glassy InGaZnO4, Ga atom (bonded to 4 O; 2.59 Å from the defect) at interstitial H (charge +1; as a hydroxyl; nearest metals Ga at 2.3 Å, In at 2.6 Å, Ga at 2.6 Å, Zn at 2.7 Å and Ga at 2.9 Å) by r2SCAN (remark: not checked against measurements; a learned potential made the glass; without the cell's charged background, about 0.2 eV higher per unit of positive charge; with the core hole its sign may differ) => initial-state contribution to the Ga 1s binding energy shift from the average over Ga atoms in the defect-free film 0.30 eV, initial-state chemical shift of the Ga 1s XPS binding energy from the same atom's defect-free value 0.21 eV